amorphous SiO2 with 2.1 OSiMe3 and 2.1 OH per nm², Br atom (bonded to Hf; Br-Hf 2.56 Å; one of 2 alike) of intact adsorbed HfBr4, coverage 0.69 per nm² / PBEsol ΔSCF on r²SCAN+rVV10 geometries (remark: not checked against measurements; one small patch, and a learned potential made the glass; the surface is metastable, as it has a lower form) / Br 3d5/2 binding energy shift relative to Br bonded to Hf in gas-phase HfBr4: -2.79 eV
interstitial molecular N2 in amorphous gallium zinc oxide (Ga:Zn = 1:2), at a site beside a void where it rests at charge 0 as an N2 molecule, with N bonded to Zn at 2.33 Å, and N bonded to no metal, Fermi level at the conduction band minimum, against N2 gas / r2SCAN meta-GGA (remark: a learned potential made the glass; not checked against measurements; without dispersion; one site in one model) / ΔEf (charge 0): 0.19 eV
amorphous In-Ga-Zn-O (In:Ga:Zn = 2:3:1), Ga atom (bonded to 4 O; 3.82 Å from the defect) at interstitial H (charge -1; as H on metal; nearest metals Zn at 1.6 Å, Zn at 1.8 Å, In at 2.6 Å, Ga at 3.1 Å and Ga at 3.4 Å) / HSE06 on r²SCAN geometries (remark: such values missed their lab check; a learned potential made the glass; usually not the lowest form at this charge; includes a lasting rearrangement of the glass) / ⁷¹Ga quadrupole coupling C_Q (eQV_zz/h): -8.3 MHz
o-hafnium oxide in No. 29, O_{i}-Zr_{Hf}, charge +1, spin 1/2, about C1 symmetry, nucleus: O with 2 Hf at 2.06 to 2.10 Å and 1 Zr at 2.18 Å, 3.4 Å from the atom with the most spin / HSE06 hybrid DFT (remark: this charge is never the stable one; the electron may be partly the host's own) / smallest-magnitude principal value of the ¹⁷O hyperfine tensor: -0.33 MHz / intermediate-magnitude principal value of the ¹⁷O hyperfine tensor: -0.38 MHz / ¹⁷O HFC principal value Aii (greatest in magnitude): -11.8 MHz / core spin-polarisation contribution to A_iso(¹⁷O): 3.02 MHz
aqueous [Ge(C2H4O2)(OH)3]⁻, trigonal bipyramidal, singlet, ligand bound by 2 alcohol O; ligand, in any protonation state: ethylene glycol / ωB97M-V/SMD//B3LYP-D4 with 12 explicit outer waters / total IAO charge on the outer water molecules: -0.42 e
a-InGaZnO4 (cooling rate 3 K/ps), O atom (bonded to 2 In, 1 Ga and 1 Zn; 3.57 Å from the defect) at interstitial H (charge +1; as a hydroxyl; nearest metals Ga at 2.4 Å, Zn at 2.5 Å, In at 2.6 Å, In at 3.1 Å and Zn at 3.1 Å) / LAK on r²SCAN geometries (remark: such values missed their lab check; a learned potential made the glass) / C_Q(¹⁷O): -2.86 MHz
formation of the [Pt(C2O4)(OH)(H2O)]⁻ anion by H⁺ release from aqueous [Pt(C2O4)(H2O)2], ligand, in any protonation state: oxalate / LC-ωPBE-D3(BJ)/SMD//B3LYP-D4 with no outer waters and a literature proton hydration energy (remark: the same calculation in ωB97M-V/SMD missed its lab check; the method's mean absolute error on like measurements is 4.1 log units) / −log Ka at 25 °C: 5.2
CF2C(O)O adsorbed on Ir(100) / rev-vdW-DF2 (remark: this method missed its lab check) / formation energy (gas-phase reference states: H2O, CH4, HF, H2): 3.62 eV
reaction Rh(CH2CHCH2)(CO)2* → Rh(CO)2* + CH2CHCH2* on Si-terminated MnP-type RhSi(011) (axes b < a < c) precovered with 20.2 Rh per nm², 1.58 nm² cell / harmonic transition-state theory on optB88-vdW//rev-vdW-DF2 (remark: the same calculation in rev-vdW-DF2 missed its lab check on clean surfaces' barriers; an adsorbed state may be short-lived; it may split as it lands; the surface itself rearranges; may be too fast, as any rise to the separated fragments isn't counted) / log10(kf/s⁻¹) at 200 °C: 12.3 / log10(kf/s⁻¹) at 300 °C: 12.6 / log10(kf/s⁻¹) at 400 °C: 12.9
ordered In0.75Al0.25As in No. 215, Pt_{In}, an ordered alloy / G0W0 from r²SCAN + r²SCAN+rVV10 relaxation energies (remark: spin-orbit coupling matters here, and is left out; less sure for a partly filled d or f shell; a doubtful quasiparticle; not converged with the cell's size; not checked against measurements) / ε(-/0) − Ev: 0.72 eV
Ti_4 cluster on β-Si3N4(10-10) with 4.5 NH2 and 4.5 NH groups per nm², lowest form found, unreacted with the surface / HSE06+D3(BJ)//r²SCAN+rVV10 (remark: the same calculation in r2SCAN+rVV10 missed its lab check; may include a change of the surface itself; rests on an intact structure that is metastable against reacting with the surface) / average adatom–adatom binding energy per atom of the cluster, isolated-adatom reference (positive = attractive): 1.10 eV
near-interfacial V_O defect with one S atom added, a-HfO2 on a-In2O3, 6.5 Å into the amorphous In2O3 from interface 1 / HSE06 hybrid DFT (remark: one site in one model) / M_tot (spin) for charge state +2: 0.00 Bohr magnetons / shortest interatomic distance from the S atom to a bonded neighbour, O, charge state +2: 1.680 Å / intrinsic atomic orbital charge, S atom, q = +2: 0.17 e
a free-standing (010) film of 6 cation layers cut from brookite (Pbca) TiO2, indexed on a 9.2 × 5.4 × 5.1 Å cell, with 2 HF taken up on each face per 47 Å² cell / PBEsol on r²SCAN+rVV10 geometries (remark: not checked against measurements; these methods wrongly put other TiO2 phases below rutile) / energy relative to bulk rutile (P42/mnm) and isolated HF at 0 K: -43.5 meV per cation / ΔE_bulk of the parent crystal vs. rutile (P42/mnm): -41.9 meV per cation
Sc(Me-amd)Cp adsorbed on Sc/Si-terminated ScSi(010) (axes c < a < b), Me-amd: N,N'-dimethylacetamidinate / r²SCAN+rVV10//rev-vdW-DF2 (remark: the same calculation in rev-vdW-DF2 missed its lab check) / ΔE_form (ref. Sc(s), CH4(g), NH3(g), H2(g)): 6.27 eV
an extra S atom in amorphous Ta36Si14N50, in one cell, at the most stable site, with nearby atoms Si 2.13, Ta 2.48, Ta 2.64, Ta 2.67 Å away, without zero-point energy / PBEsol on rescaled r²SCAN geometries (remark: not checked against measurements; a most stable site has a host atom moved to another place, and a lower one may have been missed; a learned potential made the glass) / ΔE_sol per atom from triplet S2(g) at the lowest-energy site: -1.88 eV
amorphous InZnO_x (In/Zn = 2/1), O atom (bonded to 1 In and 3 Zn at 1.89 to 2.14 Å), defect-free, quenched sample 6 / r2SCAN meta-GGA (remark: such values missed their lab check; a learned potential made the glass) / C_Q(¹⁷O): 2.08 MHz / electric-field-gradient (EFG) asymmetry η: 0.27